{"formula": "transition structure for formation of SiH₂Cl₂ and SiH₃Cl via gas-phase ligand exchange of SiHCl₃ with SiH₄", "case": "singlet path", "xc": "ωB97X-D3(BJ)", "length of the Si-Cl bond being cleaved [Å]": 2.37, "MBO(Si–Cl) for the breaking bond": 0.63, "length of the Si-H bond being cleaved [Å]": 1.65, "MBO(Si–H) for the breaking bond": 0.43, "length of the developing silicon–hydrogen bond [Å]": 1.58, "Mayer's bond order for the nascent silicon-hydrogen bond": 0.51}
{"formula": "transition structure for formation of SnH₂ and SiH₃Cl via gas-phase ligand exchange of SnHCl with SiH₄", "case": "singlet path", "xc": "ωB97X-D3(BJ)", "length of the developing silicon–chlorine bond [Å]": 2.34, "Mayer's bond order for the nascent silicon-chlorine bond": 0.64}
{"formula": "gas-phase TS for protolytic formation of PH₂SiH₂Cl from SiH₂Cl₂ and PH₃ with release of HCl", "case": "singlet path", "xc": "ωB97X-D3(BJ)", "length of the Si-Cl bond being cleaved [Å]": 2.88, "MBO(Si–Cl) for the breaking bond": 0.27, "length of the H-P bond being cleaved [Å]": 1.53, "MBO(H–P) for the breaking bond": 0.66, "length of the developing silicon–phosphorus bond [Å]": 2.26, "Mayer's bond order for the nascent silicon-phosphorus bond": 0.89}
{"formula": "the reactant complex of the gas-phase ligand exchange VCl4 + SiH3N(CH3)2 → V(N(CH3)2)Cl3 + SiH3Cl", "case": "doublet", "xc": "ωB97X-D3(BJ)", "Si–Cl distance (bond formed in the reaction) [Å]": 3.12, "Mayer bond order of the Si–Cl bond formed in the reaction": 0.07}
{"formula": "transition structure for gas-phase silyl-group transfer between VCl₄ and Si₂Cl₆ to form V(SiCl₃)Cl₃ and SiCl₄", "case": "doublet path", "xc": "ωB97X-D3(BJ)", "length of the developing silicon–chlorine bond [Å]": 2.24, "Mayer's bond order for the nascent silicon-chlorine bond": 0.74}
{"formula": "post-reactive complex for MoH₃Cl₂ + SiH₄ → MoH₄Cl + SiH₃Cl (ligand exchange, gas phase)", "case": "doublet", "xc": "ωB97X-D3(BJ)", "Si–Cl distance (bond formed in the reaction) [Å]": 2.05, "Mayer bond order of the Si–Cl bond formed in the reaction": 1.18}
{"formula": "gas-phase conversion of SiCl₂I₂ to SiClI₃ via protonolysis by HI with release of HCl", "xc": "ωB97X-D3(BJ)", "reacting Si-Cl bond length in reactant 1 [Å]": 2.03, "Mayer bond order of the first reactant's reacting silicon–chlorine bond": 1.25, "atomic charge of Si in the first reactant from Hirshfeld population analysis [e]": 0.24, "second reactant's reacting H–I bond length [Å]": 1.61, "MBO(H–I) for the reacting bond in the second reactant": 0.99}